Simulation summary

| crystal | system | method | remark | result |
|---|---|---|---|---|
| amorphous HfO2 with 6.7 OH per nm² | reaction GaCl3 → GaCl2* + Cl* at a full inhibitor layer of aniline (bound by aniline + OH* → C6H6N* + H2O; 4.2 per nm²), less one molecule per cell,, 1.19 nm² cell | rev-vdW-DF2//r²SCAN+rVV10 | not checked against measurements; one patch of a glass that a learned potential made | transition-state energy (relative to the separated reactants) -0.43 eV; activation barrier (from the adsorbed state) 0.57 eV; shift of the transition-state energy by the inhibitor (inhibited less uninhibited surface, each at its best site) 0.93 eV |
| (101)-oriented α-cristobalite SiO2 with surface Si–H species at an areal density of 4.9 nm⁻² | reaction Si-H* + RuO4 → Si-(RuO4·H)*, in-plane cell area 1.63 nm² | ωB97M-V//r²SCAN+rVV10 | r2SCAN+rVV10 missed its lab check on barriers | transition-state energy (relative to the separated reactants) 0.24 eV |